Sn3SeTe2 (I4/mmm), +3.6% shear strain between [001] and [100] by GGA-PBEsol -> avg. NN distance rNN 3.023 Å, min. Se–1NN distance 2.956 Å, first-shell Se bond distance (max.) 3.094 Å
thenardite (Na2SO4) (Fddd), +4.5% biaxial strain in the (001) plane, other dimensions held by RPBE (remark: doubtful) -> directionally averaged hole effective mass (harmonic mean) 7.779 m_0